Computed values

GLLB-SC run on ordered In0.5Al0.5As (P3m1), +3.6% uniaxial strain parallel to [0001] finished: conduction-band effective mass = 0.06 m₀